Simulation summary

formula; case; theory; remark; result
hydroxylated monoclinic ZrO2(-111), with 4.5 bridging OH per nm²; "reaction O-H* + Si2Cl6 → O-Si(SiCl3)Cl2* + HCl (first ligand exchange; SiCl3 = trichlorosilyl), 1.33 nm² cell"; HSE06-D3(BJ)//r2SCAN+rVV10; -; "computed HOMO–LUMO gap of the thin slab before reaction (including surface states) 5.54 eV; energy of the slab's highest occupied state with respect to vacuum prior to reaction -7.23 eV; slab LUMO energy relative to vacuum before the reaction step -1.69 eV; computed thin-slab band gap with surface states for the product surface after any gaseous product has desorbed 4.88 eV; energy of the slab's highest occupied state with respect to vacuum after reaction and desorption of any gaseous byproduct -7.49 eV; vacuum-referenced LUMO level of the slab after the step and desorption of any gaseous product -2.61 eV"
bare (10-10) surface of AlN; "etch step *AlCl + Cl2(g) → *AlCl-Cl + Cl (on 1 Al), where Cl is shared with Al (Cl2 splitting its Cl-Cl bond; once the site has reacted with 1 Cl2), A_cell = 0.93 nm²"; r2SCAN+rVV10; the saddle covers only a later part of the step; computed E_gap (thin slab, incl. surface states, TS) 0.29 eV
α-quartz SiO2 (10-10) slab, vicinal silanol coverage 7.6 nm⁻²; etch step (*O)3Si(OH) + HF(g) + H2O(g) → (*O)3SiF + H2O(g) + H2O(g) (HF replacing OH, with H2O as the proton's relay), A_cell = 1.31 nm²; r2SCAN+rVV10; -; "computed HOMO–LUMO gap of the thin slab before the step, including surface states 6.44 eV; computed electronic band gap of the thin slab model at the end of the step, including surface states, with any evolved gas removed 6.31 eV"
hydrogen-terminated 4H-SiC(0001) with one Si-H bond per top-layer Si atom; etch step (*C)3Si• + CF4(g) → (*C)3SiF + CF3(g) (the dangling bond taking F from CF4), A_cell = 0.98 nm²; HSE06-D3(BJ)//r2SCAN+rVV10; on the hexagonally stacked one of this polytype's two terraces; "computed HOMO–LUMO gap of the thin slab before the step, including surface states 2.21 eV; energy of the highest occupied state of the initial slab, referenced to vacuum -5.63 eV; lowest unoccupied level of the slab relative to the vacuum level before reaction -3.42 eV; computed E_gap (thin slab, incl. surface states, TS) 1.16 eV; computed electronic band gap of the thin slab model at the end of the step, including surface states, with any evolved gas removed 3.42 eV; slab HOMO energy vs. vacuum after reaction, with any gas-phase product removed -6.71 eV"
monolayer MoSe2; etch step ClF3(g) → ClF2 (near the surface, with no covalent bond to it) + F (on 1 Se), where the ClF2 is held as an anion (ClF3 breaking its Cl-F bond), 1.51 nm² cell; HSE06-D3(BJ)//r2SCAN+rVV10; its k-points omit Γ, so the gap may be too wide; "computed HOMO–LUMO gap of the thin slab before the step, including surface states 2.01 eV; energy of the highest occupied state of the initial slab, referenced to vacuum -5.75 eV; lowest unoccupied level of the slab relative to the vacuum level before reaction -3.74 eV; computed E_gap (thin slab, incl. surface states, TS) 0.80 eV; computed band gap of the thin slab with adsorbed products, including surface states 1.64 eV"
Ge(100)-2×1 with the dangling bond of every dimer atom saturated by one I; etch step (*Ge)2(*GeI)GeI + HCl(g) → (*Ge)2GeICl + *GeHI (HCl breaking the Ge-Ge dimer bond), A_cell = 1.28 nm²; r2SCAN+rVV10; its k-points omit Γ, so the gap may be too wide; "computed HOMO–LUMO gap of the thin slab before the step, including surface states 1.13 eV; computed E_gap (thin slab, incl. surface states, TS) 0.91 eV; computed band gap of the thin slab with adsorbed products, including surface states 1.10 eV"
otherwise H-covered Si(001)-2×1, with its top layer of Ge; "reaction SnH2* → Sn* + H2(g) (elimination from an adsorbed fragment; the group's H leaves with one of its own H atoms) bridging the two atoms of one dimer (Ge and Ge), A_cell = 2.36 nm²"; HSE06-D3(BJ)//r2SCAN+rVV10; its k-points omit Γ, so the gap may be too wide; "computed HOMO–LUMO gap of the thin slab before reaction (including surface states) 2.27 eV; energy of the slab's highest occupied state with respect to vacuum prior to reaction -5.25 eV; slab LUMO energy relative to vacuum before the reaction step -2.98 eV; computed thin-slab band gap with surface states for the product surface after any gaseous product has desorbed 1.30 eV; energy of the slab's highest occupied state with respect to vacuum after reaction and desorption of any gaseous byproduct -4.90 eV; vacuum-referenced LUMO level of the slab after the step and desorption of any gaseous product -3.60 eV"
a-InGaZnO4 (6.9 OH/nm²); reaction O-H* + W(NtBu)2(NMe2)2 → O-W(NtBu)2(NMe2)* + HNMe2 (first ligand exchange), A_cell = 1.16 nm²; r2SCAN+rVV10; one patch of a glass that a learned potential made; "computed HOMO–LUMO gap of the thin slab before reaction (including surface states) 1.86 eV; computed thin-slab band gap with surface states for the product surface after any gaseous product has desorbed 1.61 eV"
H-Si(110) surface; "reaction GeH3SiH3(g) + H* → GeH3* + SiH4(g) (exchange with a surface group; the molecule's Ge atom gives one of its own H atoms to the leaving group, and takes the surface's) at a surface Si atom, A_cell = 1.25 nm²"; HSE06-D3(BJ)//r2SCAN+rVV10; its k-points omit Γ, so the gap may be too wide; "computed HOMO–LUMO gap of the thin slab before reaction (including surface states) 2.51 eV; energy of the slab's highest occupied state with respect to vacuum prior to reaction -5.53 eV; slab LUMO energy relative to vacuum before the reaction step -3.02 eV; computed thin-slab band gap with surface states for the product surface after any gaseous product has desorbed 2.49 eV; energy of the slab's highest occupied state with respect to vacuum after reaction and desorption of any gaseous byproduct -5.56 eV; vacuum-referenced LUMO level of the slab after the step and desorption of any gaseous product -3.06 eV"
hydroxylated wurtzite ZnO(0001), with 5.6 bridging OH per nm²; reaction O-H* + SnCl4 → O-SnCl3* + HCl (first ligand exchange), A_cell = 1.08 nm²; HSE06-D3(BJ)//r2SCAN+rVV10; the polar slab has an unscreened field; "computed HOMO–LUMO gap of the thin slab before reaction (including surface states) 2.82 eV; energy of the slab's highest occupied state with respect to vacuum prior to reaction -4.97 eV; slab LUMO energy relative to vacuum before the reaction step -2.15 eV"
hydroxylated monoclinic HfO2(-111) surface bearing 2.3 terminal OH and 2.3 bridging OH per nm²; "reaction O-H* + O-InMe2* → (O)2InMe* + CH4 (later ligand exchange; following O-H* + InMe3 → O-InMe2* + CH4; the grafted In is bonded to one O and one OH of the surface), A_cell = 1.31 nm²"; HSE06-D3(BJ)//r2SCAN+rVV10; -; "computed HOMO–LUMO gap of the thin slab before reaction (including surface states) 5.43 eV; energy of the slab's highest occupied state with respect to vacuum prior to reaction -7.00 eV; slab LUMO energy relative to vacuum before the reaction step -1.57 eV; computed energy gap of the thin slab including surface states at the reaction's saddle point 4.98 eV; computed thin-slab band gap with surface states for the product surface after any gaseous product has desorbed 5.27 eV; energy of the slab's highest occupied state with respect to vacuum after reaction and desorption of any gaseous byproduct -6.90 eV"
β-Si3N4(0001) with 6.0 NH2 and 6.0 NH per nm²; "etch step (*N)2(*NH)Hf(NH2) + HCl(g) → (*N)2(*NH)HfCl + NH3(g) (HCl replacing NH2; Hf in place of the reacting Si atom; the site also has a dative bond to *NH), 1.50 nm² cell"; HSE06-D3(BJ)//r2SCAN+rVV10; "the saddle covers only a later part of the step; the saddle may be that of another motion"; computed E_gap (thin slab, incl. surface states, TS) 4.35 eV